Within r2SCAN, LuB3 (Pbam) is found to have a mass that the first step takes up as Mg of 23.4 %.
Within r2SCAN, Gd4Cu2O (I4/mmm) is found to have a mass that the first step takes up as Mg of 7.3 %.
Within r2SCAN, KY2NiC5 (Pmn21) is found to have a mass that the first step takes up as Mg of 53.1 %.
Within r2SCAN, Sc2Ti2Cu2O (I4/mmm) is found to have a mass that the first step takes up as Mg of 2.6 %.
Ho2RuPt (Fm-3m) was studied in r2SCAN, where its mass that the first step takes up as Mg equals 1.9 %.